Simulation summary

Crystal, Space group, Method, Volume [Å³/atom]
CdAlSbS, Pca21, r2SCAN+rVV10, 26.7
Ca₂₃Ge₄SbO₃₂, "Amm2, no. 38", DFT-HSE06, 14.0
SrNi₄As₂, "R3̄m, no. 166", DFT-r2SCAN, 15.5
Ag8Mg3PtGa4F28, P1, DFT-r2SCAN, 13.2
cobalt diphosphide, "P2₁/c, no. 14", r2SCAN+rVV10, 12.8
Pb₂Cu₄CdZnSe₈, "P4̄2m, no. 111", DFT-r2SCAN, 24.7
CdAu4Ge2S7, Cc, DFT-HSE06, 24.0
LuNiBC, "P4/nmm, no. 129", DFT-r2SCAN, 11.3